Computed values

Calculations on cubic aluminum phosphide (110) on a cubic sodium iodide (110) substrate with r2SCAN+rVV10 yield a work of separation of 0.329 J m-2, a shortest nearest-neighbour distance across the interface of 2.71 angstrom and an interface dipole barrier of 0.842 eV.